First-principles data

monoclinic MgTi5O10 in #11 by DFT-r2SCAN → average volume per atom 11.5 Å^3/atom